Relaxed structures from a DFT study of In on Hf's site near the interface of amorphous HfO2 on amorphous InGaZnO4

They can include metastable forms and reference structures, such as a clean host or a free molecule. Learned potentials proposed many of the starting structures, and made any amorphous part.

A periodic cell (Ga40Hf79In41O320Zn40, charge +1), relaxed in HSE06:
520
Lattice="11 11 0 -11 11 0 0 0 26.3517" pbc="T T T"
O 7.957 12.035 0.047
O -5.024 8.386 0.125
O 6.038 8.385 0.07
O -3.177 11.983 0.081
In 1.649 20.284 0.224
In 1.698 9.283 0.252
O 4.331 5.701 0.435
O 4.246 16.765 0.42
O -5.855 11.061 0.461
O 5.172 11.081 0.509
Ga 0.822 4.279 0.701
O -7.632 8.285 0.665
O 3.415 8.258 0.676
O -0.663 5.533 0.847
Ga 0.839 15.278 0.75
O -0.666 16.533 0.838
In -1.535 13.087 0.903
In -1.359 2.003 0.957
Zn -5.785 12.99 1.009
O 0.181 7.907 1.129
Zn 5.165 13.007 1.057
O 0.139 18.926 1.108
Zn 6.966 7.44 1.536
O -3.376 9.715 1.531
O 7.64 9.745 1.493
O -3.848 5.368 1.649
Zn -4.066 7.454 1.583
O -3.832 16.378 1.679
In -6.218 9.54 1.8
In 4.835 9.535 1.818
O 0.694 21.271 1.842
In -1.327 9.489 1.87
O 0.734 10.227 1.877
In -9.114 11.995 1.888
In -1.334 20.475 1.877
O 0.69 2.76 1.958
O 1.799 5.304 1.972
Zn 7.239 11.564 2.028
In 1.849 11.984 1.956
O 1.795 16.359 1.979
Zn -3.758 11.535 2.071
O 0.813 13.833 2.055
Ga -2.036 5.457 2.204
In 3.604 6.576 2.186
O -7.377 13.13 2.203
Ga -2.024 16.47 2.224
In 3.578 17.593 2.218
O -2.253 7.384 2.296
O 3.604 13.087 2.254
O -2.248 18.413 2.326
O -4.41 13.371 2.391
O 6.57 13.365 2.427
Ga 0.627 6.715 2.473
Ga 0.609 17.747 2.46
O -1.794 3.621 2.642
O -1.757 11.808 2.639
O -1.785 14.619 2.636
O 5.344 7.705 2.743
O 9.215 11.814 2.692
O -5.69 7.721 2.767
O -7.843 10.424 2.832
O 3.195 10.388 2.842
Zn 2.929 3.758 2.889
Zn 2.866 14.726 2.882
Zn -4.829 15.177 2.885
Zn 6.151 15.187 2.873
O 1.971 7.758 3.12
O 1.929 18.814 3.114
O -5.192 10.803 3.368
O 5.853 10.792 3.407
O 4.451 15.834 3.416
O 4.487 4.871 3.456
O -0.57 5.883 3.622
Ga 1.632 9.55 3.571
Ga -9.445 9.604 3.553
O -0.57 16.892 3.621
Zn -6.791 11.903 3.715
Zn 4.238 11.878 3.726
In 0.074 3.807 3.78
Zn -2.876 13.417 3.849
Zn 8.094 13.439 3.849
In 0.062 14.816 3.81
O -0.746 9.239 3.926
O -0.723 20.261 3.937
O -9.839 11.611 4.079
O 1.179 11.562 4.097
O -3.392 5.973 4.537
In -1.914 7.548 4.527
O -3.347 16.953 4.522
In -1.905 18.56 4.538
O 1.964 4.011 4.569
In -0.835 11.302 4.599
In 10.149 11.35 4.609
O 1.948 14.99 4.595
In 5.787 7.149 4.695
In -5.239 7.179 4.723
Ga -4.189 10.352 4.813
Ga 6.821 10.348 4.875
O 3.642 17.795 4.89
O 3.678 6.832 4.955
O -3.739 8.628 4.973
O 7.264 8.615 5
O -4.243 14.255 5.048
O 6.765 14.259 5.086
O -0.808 2.661 5.23
O -2.852 11.653 5.181
O -0.817 13.593 5.198
O 8.149 11.651 5.267
O -9.034 9.418 5.399
O 2.042 9.4 5.415
O -7.301 12.699 5.389
O 3.737 12.658 5.409
In 3.631 4.827 5.506
In 3.628 15.791 5.471
Ga -3.769 4.819 5.92
Ga -3.753 15.798 5.896
Ga 2.923 18.999 6.028
Ga 2.997 8.02 6.131
In -9.049 11.634 6.052
In 1.986 11.592 6.054
Zn 5.427 13.134 6.074
Zn -5.603 13.156 6.059
O -5.079 11.114 6.244
O -5.424 5.59 6.292
O -5.367 16.62 6.292
O 5.963 11.075 6.354
O -1.102 7.458 6.471
O -0.046 10.66 6.523
O -1.12 18.473 6.496
O -0.087 21.752 6.512
O -6.325 8.505 6.581
O 4.731 8.505 6.711
Zn 0.339 8.726 6.848
Zn 0.329 19.789 6.765
Ga -0.379 14.025 6.941
Ga -0.391 3.107 6.968
Ga -3.282 11.998 7.023
Ga 7.722 11.986 7.107
O 1.793 18.407 7.332
O -2.688 4.914 7.409
O 1.835 7.441 7.425
Ga -6.212 10.173 7.35
O -2.719 15.897 7.416
O 3.288 4.466 7.518
Ga 4.813 10.164 7.472
O 1.001 12.895 7.543
O 3.241 15.355 7.475
O 0.01 15.746 7.456
O 0.978 1.949 7.578
O 0.013 4.8 7.577
Zn -5.584 7.023 7.634
O -7.958 10.685 7.636
Ga -1.308 6.158 7.719
Zn 5.619 7.024 7.657
O 3.06 10.7 7.679
O -4.541 13.229 7.701
O -1.833 13.151 7.733
O 6.451 13.232 7.745
Ga -1.294 17.087 7.657
O -1.822 2.196 7.786
Zn 1.746 5.582 8.019
O -2.61 10.58 7.96
Zn 1.726 16.569 7.977
O 8.423 10.646 8.154
In -0.684 11.308 8.415
In 10.378 11.427 8.451
O -3.979 7.336 8.613
O 7.199 7.367 8.69
O 0.492 20.523 8.84
In -3.179 3.48 8.943
O -5.343 10.386 8.91
In -3.204 14.424 8.928
Zn 2.134 2.25 9.049
O 0.459 9.487 9.045
Zn 2.149 13.234 9.002
Ga 4.34 15.478 8.981
Ga 4.286 4.508 9.149
O 5.678 10.433 9.052
O 4.306 17.391 9.093
O 4.544 6.454 9.15
In -3.588 9.237 9.16
Ga -8.709 9.976 9.196
Ga 2.247 9.966 9.196
In 7.489 9.262 9.334
O -1.028 6.881 9.432
Zn -5.428 12.313 9.438
O -0.886 17.677 9.425
Zn 5.558 12.421 9.491
O -6.987 13.655 9.502
O 3.972 13.731 9.615
O 6.073 15.518 9.732
O 3.584 8.903 9.872
O -4.922 15.512 9.924
O -7.489 8.861 9.983
O 2.133 16.476 9.993
O 2.541 5.298 10.057
Ga -0.269 19.365 10.095
O -8.825 11.466 10.199
O 2.241 11.457 10.243
Ga 3.21 7.088 10.343
O -0.9 12.084 10.284
O -3.809 12.922 10.346
O -0.878 1.038 10.409
In -4.925 6.595 10.399
O 7.199 12.984 10.36
Ga 2.943 18.12 10.441
In 6.35 6.591 10.492
Ga -0.283 8.441 10.52
O -1.998 9.438 10.578
O -2.216 4.113 10.733
O 9.162 9.17 10.7
O -2.184 15.027 10.653
O 1.44 13.758 10.773
O 1.485 2.743 10.858
Ga -1.591 5.905 10.915
Ga 4.799 9.878 10.944
Ga -1.474 16.667 10.909
O 1.546 7.745 11.035
O -4.694 8.728 11.033
O 6.3 8.781 11.114
O 1.225 18.935 11.079
Ga -6.256 9.743 11.161
O -5.96 11.528 11.239
In -2.559 11.628 11.348
O 5.029 11.639 11.313
In 8.4 11.691 11.417
Zn 0.638 11.895 11.378
Ga 1.514 15.455 11.365
Zn 0.715 0.821 11.51
Ga 1.727 4.414 11.495
In -7.526 12.776 11.462
In 3.373 12.809 11.538
O -0.016 5.159 11.629
O -3.247 6.435 11.577
Zn -3.877 14.39 11.719
Zn 6.938 14.434 11.723
O -2.881 17.562 11.659
O 4.285 17.599 11.689
O 4.503 6.678 11.816
O -0.084 16.101 12.04
O -0.927 7.482 12.164
O 0.447 10.043 12.199
In -2.828 8.558 12.335
O 3.453 3.738 12.389
Ga 1.892 8.948 12.399
In -1.06 3.38 12.479
O 3.664 9.411 12.612
O 2.921 14.913 12.597
O 0.436 21.184 12.571
In 8.424 8.577 12.68
Ga 4.549 5.121 12.781
Ga 4.214 16.219 12.841
O -6.911 9.346 12.854
O -2.711 13.147 12.918
O 8.185 13.267 12.899
Ga 0.98 19.478 12.936
O 5.905 15.451 13.007
O -3.077 10.574 13.053
O 8.031 10.631 13.108
In -1.007 14.276 13.098
O -4.752 15.433 13.109
O 0.24 1.968 13.229
O 0.383 12.693 13.224
Zn 5.118 8.12 13.305
O 1.324 4.493 13.444
O -8.137 12.161 13.357
O -0.726 18.713 13.4
Zn -3.536 5.861 13.522
O 3.079 12.169 13.494
O 1.843 17.847 13.487
Hf 0.146 6.197 13.586
Zn -5.511 8.412 13.645
O -1.655 4.993 13.73
O 6.913 7.729 13.77
Zn -3.491 16.938 13.752
O -3.821 7.747 13.894
O 1.221 8.014 13.905
O 2.109 6.877 14.006
Zn 0.043 10.846 13.988
Zn -0.108 0.123 14.093
O -1.829 15.966 14.097
Hf 2.036 2.77 14.196
Zn -7.753 10.468 14.239
O 0.637 15.053 14.259
Hf 0.09 16.991 14.299
Hf 2.051 13.623 14.357
Zn 3.323 10.395 14.5
O 4.44 5.558 14.565
O 4.199 16.718 14.614
Hf -3.183 11.886 14.665
Hf 7.834 12.139 14.685
O 1.838 20.019 14.789
O 4.471 8.577 15.108
O -4.841 13.207 15.111
O 6.158 13.472 15.132
O 1.433 10.249 15.209
Hf 2.946 18.305 15.223
O -1.383 11.205 15.28
O -3.767 5.269 15.431
O -6.274 8.244 15.417
O 9.452 11.263 15.394
Hf -5.459 15.096 15.38
Hf 5.498 15.334 15.405
O -1.93 2.712 15.591
O -0.392 6.134 15.561
O -2.1 13.559 15.608
O -7.353 13.93 15.637
O -9.963 11.392 15.675
O 3.552 14.113 15.735
O 0.976 2.852 15.838
O 6.514 11.057 15.792
O -3.9 16.337 15.839
Hf -1.856 4.67 15.939
In 3.485 6.877 15.875
O -4.4 10.799 15.879
O 1.615 16.903 15.859
O -7.055 10.723 16.06
O 1.182 12.989 16.055
Hf -2.003 15.502 16.24
O -0.806 17.099 16.166
O 2.156 5.332 16.324
O 4.03 10.856 16.252
Hf -6.09 12.312 16.541
Hf 4.974 12.496 16.534
Hf 5.69 9.338 16.604
Hf -0.457 1.568 16.66
O 7.458 8.471 16.684
Hf -5.204 9.139 16.827
Hf -9.782 9.786 16.788
Hf -0.703 12.54 16.764
O -3.596 7.967 17.021
Hf 1.061 9.597 17.01
O 2.415 18.959 17.147
O -0.225 19.356 17.104
O -0.377 8.129 17.25
O 2.222 7.883 17.258
O -0.309 14.683 17.347
Hf 2.144 3.519 17.382
O -0.174 4.329 17.401
Hf 0.65 6.294 17.381
O -5.64 15.209 17.357
O 5.527 15.349 17.393
O 4.949 7.348 17.517
Hf 1.947 14.258 17.548
Hf 0.74 17.618 17.541
O -2.653 4.927 17.765
O 10.516 10.741 17.803
O -0.439 10.75 17.793
Hf -2.064 19.899 17.927
O -5.988 7.453 17.974
Hf -4.431 17.032 17.999
O -2.8 15.578 18.051
O -1.657 2.09 18.232
Hf -4.362 6.162 18.207
Hf -2.096 8.637 18.248
O -4.964 12.469 18.17
O 6.025 12.514 18.172
O -7.408 13.23 18.176
O 3.597 13.28 18.238
O -8.666 10.315 18.305
O 1.083 2.054 18.427
O 2.327 10.3 18.352
O -1.795 12.868 18.404
O 2.007 16.077 18.501
O 5.208 9.803 18.594
O -5.884 9.922 18.629
O -3.07 10.326 18.642
O 7.986 10.505 18.617
O 2.06 5.109 18.76
O 1.141 12.998 18.793
O -2.969 18.233 18.88
Hf -7.493 8.524 19.03
Hf 3.487 8.57 19.076
O -0.431 16.872 19.109
Hf -1.165 3.889 19.172
Hf -5.7 14.21 19.239
O -0.455 6.109 19.27
Hf 5.288 14.26 19.264
Hf -1.231 14.694 19.312
O -2.993 7.213 19.358
O 1.562 18.683 19.548
Hf 9.605 11.547 19.552
Hf -8.473 11.895 19.606
O -5.276 16.343 19.609
Hf -1.39 11.329 19.706
Hf 2.662 11.838 19.715
O -5.272 5.339 19.761
O 1.614 7.859 19.802
Hf -4.71 11.187 19.832
Hf 6.335 11.18 19.822
O -1.067 19.747 19.853
O -1.037 9.065 19.969
O 6.865 13.593 20.279
O -4.106 13.668 20.299
O -2.48 4.773 20.374
Hf 1.295 5.827 20.434
O -6.442 12.289 20.38
O 4.625 12.28 20.401
Hf 1.3 16.663 20.393
O -10.56 11.157 20.497
Hf -1.787 17.822 20.522
O 4.247 7.583 20.631
O -8.108 9.925 20.605
O 3.095 9.956 20.632
O -2.281 15.833 20.612
O -1.321 2.283 20.666
O -6.854 7.597 20.696
O 0.516 11.16 20.665
O 0.426 14.927 20.711
O 0.302 4.106 20.761
O -1.286 13.141 20.783
O -6.863 14.815 20.788
O 4.125 14.799 20.827
Hf -1.802 6.583 20.949
O -2.95 11.136 21.002
O 8.131 11.159 20.964
Hf 0.714 20.125 20.974
Hf 0.694 9.145 21.149
O -8.8 13.011 21.33
O 2.333 12.918 21.447
O -5.059 9.847 21.503
O 6.036 9.829 21.46
Hf 4.578 5.707 21.561
Hf 4.61 16.709 21.631
O 0.051 17.891 21.611
Hf -3.356 3.596 21.811
O 0.063 7.04 21.797
Hf 0.308 2.28 21.866
Hf 0.415 13.115 21.864
Hf -3.413 14.66 21.911
O -2.994 18.679 21.865
O 2.49 5.949 22.017
O -3.042 7.762 21.966
O 2.468 16.868 21.979
O -4.608 16.263 22.2
O -4.54 5.195 22.292
Hf -6.91 9.193 22.254
Hf 4.191 9.213 22.299
Hf 7.953 9.671 22.347
Hf -6.911 13.325 22.315
Hf 4.177 13.321 22.376
Hf -3.162 9.721 22.462
O 1.966 19.617 22.526
O -0.867 20.495 22.487
O 2.074 8.691 22.622
O -0.956 9.529 22.592
O -2.128 5.401 22.768
O -7.019 11.211 22.823
O 4.136 11.203 22.876
O 6.248 13.45 22.944
O -4.875 13.486 22.944
O -5.982 7.345 23.095
O 5.039 7.383 23.118
O -2.092 2.736 23.195
O 4.063 4.267 23.207
O 4.121 15.253 23.244
O -2.396 16.232 23.154
O -2.277 13.668 23.334
O 0.578 0.806 23.406
Hf 1.42 17.911 23.415
O 0.466 3.399 23.532
Hf 1.505 6.968 23.488
O 0.606 11.718 23.488
O 0.418 14.267 23.544
Hf -3.829 6.66 23.592
Hf -3.83 17.666 23.571
O 8.547 11.025 23.96
O -3.848 8.694 24.146
O 7.254 8.74 24.053
O -2.541 10.992 24.078
Hf -1.304 4.365 24.339
O 3.26 13.05 24.324
O -7.765 13.083 24.298
Hf -0.562 21.358 24.331
Hf -0.641 10.359 24.419
Hf -1.269 15.174 24.384
O -7.128 9.242 24.468
O 3.939 9.255 24.536
Hf 7.474 12.859 24.49
O -0.07 16.966 24.497
O 0.058 5.987 24.572
O -4.922 11.247 24.554
O 6.158 11.288 24.622
Hf -3.76 12.938 24.608
O 2.904 6.329 24.726
O 2.844 17.357 24.67
O -5.177 5.843 24.93
O 0.588 8.584 24.912
Hf -6.915 11.205 24.857
Hf 4.155 11.215 24.915
O -5.191 16.76 24.87
O 0.585 19.564 24.857
Hf 1.191 2.029 24.968
Hf 1.219 12.947 25.04
Hf 3.978 4.315 25.173
O -2.504 6.307 25.168
Hf 3.924 15.358 25.215
Hf -6.505 7.41 25.323
Hf 4.535 7.39 25.331
O -2.89 3.609 25.392
O -2.693 17.52 25.393
O -5.473 14.027 25.742
O -2.764 14.512 25.681
Hf -3.77 9.966 25.801
Hf 7.308 9.954 25.76
Hf -0.921 18.21 25.844
O -0.182 0.718 25.874
O -0.333 3.252 25.921
Hf -0.876 7.22 25.866
O -1.739 9.163 25.912
O 5.408 14.149 25.899
O -1.682 20.235 25.866
O 2.211 3.656 25.999
O -0.223 11.699 25.955
O -0.252 14.194 25.998
O 2.2 14.65 26.008
O -8.64 11.338 26.115
O 2.371 11.336 26.143
Zn -4.253 4.695 26.233
Zn -4.097 15.84 26.196
